At the r²SCAN level, an In atom (bonded to 5 O; 3.92 Å from the defect) at interstitial H (charge -1; as a hydroxyl; nearest metals In at 2.7 Å, In at 2.8 Å, In at 2.9 Å, In at 3.2 Å and In at 3.7 Å) in amorphous In2O3 (remark: such values missed their lab check, which had only other elements; a learned potential made the glass; metals trap two of the electrons, and in HSE06 such forms are almost never as stable as charge +1) shows a ¹¹⁵In nuclear quadrupole coupling constant (C_Q) of -142 MHz and an asymmetry parameter of the nuclear quadrupole interaction of 0.42.

At the r²SCAN level, an In atom (bonded to 5 O; 3.88 Å from the defect) at an O vacancy with one H 4.1 Å away (charge -1; as H on metal; the missing O was bonded to 1 In and 3 Zn; the metals nearest to the vacant site are In at 1.4 Å, Zn at 1.8 Å, Zn at 2.1 Å, Zn at 2.7 Å and Zn at 3.3 Å) in amorphous indium zinc oxide with an atomic In:Zn ratio of 1:3 (remark: such values missed their lab check, which had only other elements; a learned potential made the glass; it may ionize in a larger cell; metals trap two of the electrons, and in HSE06 such forms are almost never as stable as charge +1) shows a ¹¹⁵In nuclear quadrupole coupling constant (C_Q) of -220 MHz and an asymmetry parameter of the nuclear quadrupole interaction of 0.77.

According to HSE06 on r2SCAN geometries, an In atom (bonded to 6 O; 2.81 Å from the defect) at interstitial H (charge +1; as a hydroxyl; nearest metals In at 2.6 Å, In at 2.7 Å, In at 2.7 Å, In at 2.8 Å and In at 2.8 Å) in amorphous indium zinc oxide with an atomic In:Zn ratio of 5:1 (remark: such values missed their lab check, which had only other elements; a learned potential made the glass) has a ¹¹⁵In nuclear quadrupole coupling constant (C_Q) of -145 MHz.

At the HSE06 on r2SCAN geometries level, an In atom (bonded to 6 O; 3.91 Å from the defect) at interstitial H (charge -1; as H on metal; nearest metals In at 1.7 Å, In at 3.0 Å, Ga at 3.1 Å, Ga at 3.3 Å and Ga at 3.6 Å) in non-crystalline In–Ga–Zn oxide with [In]:[Ga]:[Zn] = 2:3:1 (remark: such values missed their lab check, which had only other elements; a learned potential made the glass; usually not the lowest form at this charge) shows a ¹¹⁵In nuclear quadrupole coupling constant (C_Q) of -91 MHz.

At the LAK on r2SCAN geometries level, an In atom (bonded to 5 O; 2.57 Å from the defect) at an O vacancy (charge +2; the missing O was bonded to 2 In and 1 Zn; nearest metals Zn at 1.7 Å, In at 2.5 Å, In at 2.6 Å, In at 3.4 Å and In at 3.5 Å) in non-crystalline In–Ga–Zn oxide with [In]:[Ga]:[Zn] = 10:1:1 (remark: such values missed their lab check, which had only other elements; a learned potential made the glass) shows a ¹¹⁵In nuclear quadrupole coupling constant (C_Q) of 210 MHz.

According to LAK on r2SCAN geometries, an In atom (bonded to 5 O; 3.10 Å from the defect) at interstitial H (charge +1; as a hydroxyl; nearest metals Ga at 2.5 Å, In at 2.7 Å, In at 2.7 Å, Ga at 2.8 Å and In at 3.1 Å) in amorphous In-Ga oxide (In:Ga = 1:1) (remark: such values missed their lab check, which had only other elements; a learned potential made the glass; the sign means little, as η is near 1) has a ¹¹⁵In nuclear quadrupole coupling constant (C_Q) of 260 MHz.

According to r²SCAN, an In atom (bonded to 5 O; to 4 O without the defect; 3.32 Å from the defect) at interstitial H (charge -1; as a hydroxyl; nearest metals Ga at 2.3 Å, In at 2.6 Å, In at 2.8 Å, Ga at 3.0 Å and In at 3.3 Å) in amorphous indium gallium oxide with an atomic In:Ga ratio of 3:1 (remark: such values missed their lab check, which had only other elements; a learned potential made the glass; the structure isn't a minimum in HSE06; it may ionize in a larger cell; metals trap two of the electrons, and in HSE06 such forms are almost never as stable as charge +1; includes a lasting rearrangement of the glass) has a ¹¹⁵In nuclear quadrupole coupling constant (C_Q) of -129 MHz and an asymmetry parameter of the nuclear quadrupole interaction of 0.67.

At the LAK on r2SCAN geometries level, an In atom (with a share of the trapped electrons; neighbours O at 2.10, 2.12 and 2.21 Å; nearest metal In at 2.85 Å; 2.49 Å from the defect) at interstitial H (charge -1; as a hydroxyl; nearest metals Zn at 2.4 Å, In at 2.5 Å, Zn at 2.6 Å, In at 2.8 Å and In at 3.1 Å) in amorphous indium zinc oxide with an atomic In:Zn ratio of 2:1 (remark: such values missed their lab check, which had only other elements; a learned potential made the glass; metals trap two of the electrons, and in HSE06 such forms are almost never as stable as charge +1; includes a lasting rearrangement of the glass) shows a ¹¹⁵In nuclear quadrupole coupling constant (C_Q) of -314 MHz and an asymmetry parameter of the nuclear quadrupole interaction of 0.15.

At the HSE06 on r2SCAN geometries level, an In atom (bonded to 5 O; 2.73 Å from the defect) at an O vacancy (charge +2; the missing O was bonded to 1 In and 2 Zn; nearest metals Zn at 2.0 Å, Zn at 2.4 Å, In at 2.7 Å, Ga at 3.1 Å and Ga at 3.5 Å) in non-crystalline In–Ga–Zn oxide with [In]:[Ga]:[Zn] = 1:1:2 (remark: such values missed their lab check, which had only other elements; a learned potential made the glass) shows a ¹¹⁵In nuclear quadrupole coupling constant (C_Q) of -433 MHz.

According to LAK on r2SCAN geometries, an In atom (bonded to 6 O; 3.89 Å from the defect) at interstitial H (charge -1; as a hydroxyl; nearest metals Ga at 2.3 Å, Ga at 2.5 Å, Ga at 2.5 Å, Ga at 2.6 Å and In at 3.0 Å) in amorphous indium gallium oxide with an atomic In:Ga ratio of 1:2 (remark: such values missed their lab check, which had only other elements; a learned potential made the glass; metals trap two of the electrons, and in HSE06 such forms are almost never as stable as charge +1; includes a lasting rearrangement of the glass) has a ¹¹⁵In nuclear quadrupole coupling constant (C_Q) of -211 MHz.

At the HSE06 on r2SCAN geometries level, an In atom (bonded to 5 O; 3.62 Å from the defect) at an O vacancy with one H 4.1 Å away (charge -1; as H on metal; the missing O was bonded to 1 In and 2 Ga; the metals nearest to the vacant site are In at 1.6 Å, In at 1.6 Å, In at 2.9 Å, In at 3.2 Å and Ga at 3.5 Å) in amorphous indium gallium oxide with an atomic In:Ga ratio of 2:1 (remark: such values missed their lab check, which had only other elements; a learned potential made the glass; metals trap two of the electrons, and in HSE06 such forms are almost never as stable as charge +1) shows a ¹¹⁵In nuclear quadrupole coupling constant (C_Q) of -199 MHz.

According to LAK on r2SCAN geometries, an In atom (bonded to 6 O; 3.66 Å from the defect) at an O vacancy (charge 0; the missing O was bonded to 2 In and 2 Zn; nearest metals In at 1.7 Å, In at 2.0 Å, Zn at 2.1 Å, Zn at 2.5 Å and In at 3.6 Å) in amorphous indium zinc oxide with an atomic In:Zn ratio of 1:1 (remark: such values missed their lab check, which had only other elements; a learned potential made the glass) has a ¹¹⁵In nuclear quadrupole coupling constant (C_Q) of 27 MHz.

According to LAK on r2SCAN geometries, an In atom (bonded to 6 O at 2.13 to 2.49 Å) in non-crystalline In–Ga–Zn oxide with [In]:[Ga]:[Zn] = 5:1:3 (pristine structure from quench run 5) (remark: such values missed their lab check, which had only other elements; a learned potential made the glass) has a ¹¹⁵In nuclear quadrupole coupling constant (C_Q) of 139 MHz.

According to r²SCAN, an In atom (bonded to 6 O; 2.81 Å from the defect) at interstitial H (charge +1; as a hydroxyl; nearest metals Ga at 2.5 Å, In at 2.6 Å, Ga at 2.6 Å, In at 2.7 Å and In at 2.8 Å) in non-crystalline In–Ga–Zn oxide with [In]:[Ga]:[Zn] = 3:2:1 (remark: such values missed their lab check, which had only other elements; a learned potential made the glass; the sign means little, as η is near 1) has a ¹¹⁵In nuclear quadrupole coupling constant (C_Q) of 196 MHz and an asymmetry parameter of the nuclear quadrupole interaction of 0.94.

At the r²SCAN level, an In atom (bonded to 6 O; 3.01 Å from the defect) at an O vacancy with one H 2.2 Å away (charge -1; as H on metal; the missing O was bonded to 3 In and 1 Ga; the metals nearest to the vacant site are Ga at 1.6 Å, In at 2.2 Å, In at 2.5 Å, In at 2.5 Å and Ga at 3.4 Å) in amorphous In-Ga-Zn oxide (In:Ga:Zn = 2:1:2) (remark: such values missed their lab check, which had only other elements; a learned potential made the glass; it may ionize in a larger cell; metals trap two of the electrons, and in HSE06 such forms are almost never as stable as charge +1) shows a ¹¹⁵In nuclear quadrupole coupling constant (C_Q) of -101 MHz and an asymmetry parameter of the nuclear quadrupole interaction of 0.54.

According to LAK on r2SCAN geometries, an In atom (with a share of the trapped electrons; neighbours O at 2.03, 2.26 and 2.30 Å; nearest metal Ga at 2.66 Å; 1.45 Å from the defect) at an O vacancy (charge 0; the missing O was bonded to 2 In and 1 Ga; nearest metals In at 1.4 Å, Ga at 1.8 Å, In at 2.9 Å, In at 3.3 Å and Zn at 3.5 Å) in non-crystalline In–Ga–Zn oxide with [In]:[Ga]:[Zn] = 3:1:1 (remark: such values missed their lab check, which had only other elements; a learned potential made the glass; includes a lasting rearrangement of the glass) has a ¹¹⁵In nuclear quadrupole coupling constant (C_Q) of -525 MHz and an asymmetry parameter of the nuclear quadrupole interaction of 0.42.

According to HSE06 on r2SCAN geometries, an In atom (bonded to 5 O; to 6 O without the defect; 2.36 Å from the defect) at an O vacancy (charge +2; the missing O was bonded to 1 In, 1 Ga and 2 Zn; nearest metals Zn at 2.1 Å, Zn at 2.3 Å, In at 2.4 Å, Ga at 2.4 Å and Zn at 3.3 Å) in non-crystalline In–Ga–Zn oxide with [In]:[Ga]:[Zn] = 2:1:3 (remark: such values missed their lab check, which had only other elements; a learned potential made the glass) has a ¹¹⁵In nuclear quadrupole coupling constant (C_Q) of 238 MHz.

According to r2SCAN with semicore states, an In atom (bonded to 6 O at 2.12 to 2.44 Å) in amorphous indium zinc oxide with an atomic In:Zn ratio of 1:5 (pristine structure from quench run 5) (remark: such values missed their lab check, which had only other elements; a learned potential made the glass) has a ¹¹⁵In nuclear quadrupole coupling constant (C_Q) of -170 MHz.

According to LAK on r2SCAN geometries, an In atom (bonded to 4 O; to 5 O without the defect; 2.46 Å from the defect) at an O vacancy with one H 3.3 Å away (charge -1; as H on metal; the missing O was bonded to 3 In and 1 Zn; the metals nearest to the vacant site are In at 1.7 Å, In at 2.1 Å, In at 2.5 Å, In at 2.7 Å and Zn at 3.7 Å) in non-crystalline In–Ga–Zn oxide with [In]:[Ga]:[Zn] = 3:1:2 (remark: such values missed their lab check, which had only other elements; a learned potential made the glass; it may ionize in a larger cell; metals trap two of the electrons, and in HSE06 such forms are almost never as stable as charge +1) has a ¹¹⁵In nuclear quadrupole coupling constant (C_Q) of -290 MHz.

At the HSE06 on r2SCAN geometries level, an In atom (bonded to 7 O; to 6 O without the defect; 2.68 Å from the defect) at interstitial H (charge -1; as a hydroxyl; nearest metals Zn at 2.2 Å, Zn at 2.4 Å, Zn at 2.5 Å, In at 2.7 Å and In at 2.7 Å) in amorphous indium zinc oxide with an atomic In:Zn ratio of 1:2 (remark: such values missed their lab check, which had only other elements; a learned potential made the glass; metals trap two of the electrons, and in HSE06 such forms are almost never as stable as charge +1; includes a lasting rearrangement of the glass) shows a ¹¹⁵In nuclear quadrupole coupling constant (C_Q) of -151 MHz.

At the r²SCAN level, an In atom (bonded to 5 O; 3.93 Å from the defect) at an O vacancy (charge +2; the missing O was bonded to 1 In, 1 Ga and 2 Zn; nearest metals Zn at 1.9 Å, Zn at 2.2 Å, Ga at 2.4 Å, In at 2.6 Å and Zn at 3.1 Å) in amorphous In-Ga-Zn oxide (In:Ga:Zn = 5:1:6) (remark: such values missed their lab check, which had only other elements; a learned potential made the glass) shows a ¹¹⁵In nuclear quadrupole coupling constant (C_Q) of -282 MHz and an asymmetry parameter of the nuclear quadrupole interaction of 0.42.

At the r²SCAN level, an In atom (bonded to 4 O; 3.17 Å from the defect) at an O vacancy with one H 3.1 Å away (charge -1; as H on metal; the missing O was bonded to 1 In, 2 Ga and 1 Zn; the metals nearest to the vacant site are Zn at 1.6 Å, In at 2.0 Å, Ga at 2.3 Å, In at 3.2 Å and Ga at 3.4 Å) in reduced-density amorphous InGaZnO4 (ρ = 5.24 g cm⁻³) (remark: such values missed their lab check, which had only other elements; a learned potential made the glass; it may ionize in a larger cell; metals trap two of the electrons, and in HSE06 such forms are almost never as stable as charge +1) shows a ¹¹⁵In nuclear quadrupole coupling constant (C_Q) of 244 MHz and an asymmetry parameter of the nuclear quadrupole interaction of 0.38.

According to HSE06 on r2SCAN geometries, an In atom (bonded to 4 O; to 5 O without the defect; 2.75 Å from the defect) at an O vacancy (charge +2; the missing O was bonded to 1 In, 1 Ga and 1 Zn; nearest metals Zn at 2.5 Å, In at 2.8 Å, Ga at 2.9 Å, Ga at 3.2 Å and Zn at 3.3 Å) in amorphous In-Ga-Zn oxide (In:Ga:Zn = 1:2:1) (remark: such values missed their lab check, which had only other elements; a learned potential made the glass) has a ¹¹⁵In nuclear quadrupole coupling constant (C_Q) of -284 MHz.

At the r2SCAN with semicore states level, an In atom (bonded to 6 O at 2.05 to 2.53 Å) in non-crystalline In–Ga–Zn oxide with [In]:[Ga]:[Zn] = 2:1:1 (pristine structure from quench run 8) (remark: such values missed their lab check, which had only other elements; a learned potential made the glass) shows a ¹¹⁵In nuclear quadrupole coupling constant (C_Q) of 396 MHz.